Computed values

With r2SCAN, we obtain for the (010) surface of Ga3BN4 [Cm] an E_vac − E_VBM of 5.6 eV. Calculations on Nb3GaC2 (niobium gallium carbide) [P63/mmc] with r2SCAN yield a minimum over directions of the phonon-limited resistivity ρ at 300 K (r2SCAN, with SOC correction if any) of 54.86 μΩ cm. Calculations on SrWN3 [P21/c] (temperature: 300, grain: 20) with r2SCAN+rVV10 yield a r2SCAN BTE lattice thermal conductivity along c at 300 K of 4.86 W/m·K. With HSE06, we obtain for AlO6TeY [P-31c] a theoretical lowest direct bandgap of 5.76 eV. Calculations on a (20-23)-oriented surface of intermetallic PaZnGa [P63/mmc] with r2SCAN yield a surface energy σ of 1.4 J/m^2. With linear response in r2SCAN, we obtain for Sr2Ni3Si2 (strontium nickel silicide) [Pmma] a r2SCAN e-ph coupling parameter λ (incl. SOC correction, if any) of 0.50. With HSE06, we obtain for Ca4Bi2O (calcium bismuth oxide) [I4/mmm] a theoretical lowest direct bandgap of 1.76 eV, a theoretical density of 5.31 g/cc and a decomposition energy ΔEd (compound minus competing phases) of -53 meV/atom. Calculations on a (1 0 1)-oriented surface of weberite Naples yellow [Ima2] with r2SCAN (remark: may be polar) yield a surface energy σ of 1.1 J/m^2. Calculations on ScTe3 (scandium telluride) [Cmcm] with r2SCAN, intrinsic part, bands filled at 300 K yield a spin Hall conductivity σSH from the r2SCAN meta-GGA of 100 ħ/e S/cm and an unconventional spin Hall conductivity (r²SCAN, spin polarisation along the spin flow) of 138 ħ/e S/cm. With AMSET without the carriers' screening of phonons (r2SCAN's bands fitted to HSE06's, with spin-orbit coupling), we obtain for Ag2GeHgS4 [Pc] a relative contribution of polar optical phonons to electron scattering in the pure crystal at 600 K of 96 %, a ratio of the maximum n-type power factor along the best axis to the worst-axis power factor at the same carrier concentration (AMSET, 600 K) of 1.2, an AMSET-calculated best-axis power factor (PF) at 600 K, maximized over electron concentration of 3.5 μW/(cm K²), an AMSET n-type conductivity at 600 K for n = 10¹⁹ cm⁻³ of 96 S/cm and a μn from AMSET at 600 K and 10¹⁹ electrons/cm³ of 60 cm²/Vs. With a photodiode's simulation (drift-diffusion, with HSE06's gap and AMSET on r2SCAN's bands), we obtain for calcite-type scandium borate a photodiode 3 dB bandwidth of 1.23 GHz, a bandwidth-efficiency product (BEP) of 1.20 GHz, a saturation current density J_sat of 317.8 A/cm² and a QE at 193 nm of 98 %. With r2SCAN, at 300 K with vibrations, we obtain for hexagonal Pd2Ge [P-62m] a mean atomic volume at T = 300 K (r²SCAN, lattice vibrations included) of 15.25 A^3/atom. With r2SCAN, we obtain for N3OZr4 [Cmmm] a theoretical density of 7.25 g/cc, a decomposition energy ΔEd (compound minus competing phases) of 78 meV/atom, a cohesive energy per atom of 7.11 eV/atom and a DOS at the Fermi level of 0.34 per eV per atom. Calculations on a (01-11)-oriented surface of divanadium nitride [P-3m1] with r2SCAN yield a work function φ of 4.1 eV. Calculations on MnNiSb2 (manganese nickel antimonide) [P-3m1] with r2SCAN yield a formation energy of -0.2 eV/atom. Calculations on Sc2BC2 [I4/mmm] with r2SCAN+rVV10 yield a cell volume per atom of 12 A^3/atom.